First-principles data

SnGe4Se6 (space group C2/m)
functional: HSE06 hybrid DFT
cell volume per atom: 25.4 Å³ per atom

Ta2Ti3Ir (space group R-3m)
functional: SCAN+rVV10
ΔE_f: -0.43 eV/atom

Pb4CdTeSe4 (space group I4/m)
functional: DFT (PBEsol)
remark: doubtful: the cell and its end members may not have kept one structure
mixing enthalpy with respect to I4/m Pb4CdTe5 and I4/m Pb4CdSe5: 10.10 meV/atom

Ta2VCN2 (space group Ama2)
functional: HSE06 hybrid DFT
cell volume per atom: 10.8 Å³ per atom

SnSi6C (space group P3m1)
functional: GFN1-xTB (tight binding)
cell volume per atom: 19.6 Å³ per atom

NaPtAgGe2 (space group I-4m2)
functional: PBEsol+U
calculated band-gap energy: 0.00 eV

ordered In0.75Ga0.25Te (space group R3m)
functional: rVV10
arithmetic mean of the Voigt and Reuss shear moduli: 12.73 GPa
E_VRH: 32.55 GPa
single-crystal elastic constant C11: 51.89 GPa
single-crystal elastic constant C12: 16.84 GPa
single-crystal elastic constant C13: 13.53 GPa
single-crystal elastic constant C33: 34.00 GPa

LaAgSi (space group I41md), biaxially strained by +2.4% in the (001) plane
functional: r2SCAN meta-GGA
calculated band-gap energy: 0.00 eV